DFT results

We ran r²SCAN+rVV10 on one Cs atom on free-standing monolayer 1H-MoSe2 with a vacancy of one Mo and all its six Se neighbours (remark: not checked against measurements; the empty opening is metastable; leaving the opening costs more) and found that its out-of-plane migration barrier through the layer from the landing site is 1.30 eV.